Calculated properties

Calculations on Al4V2O9 [P-3c1] with DFT-HSE06 yield an average volume per atom of 9.0 A^3/atom.
With DFT-r2SCAN, we obtain for KZr2AsN2 [P-3m1] an average volume per atom of 17.2 A^3/atom.
With DFT-r2SCAN, we obtain for Sc5Co4Ni4Si2 [I41/a] an average volume per atom of 13.7 A^3/atom.
With DFT-r2SCAN, we obtain for Ta₃AlSi₅ [C2] an average volume per atom of 14.7 A^3/atom.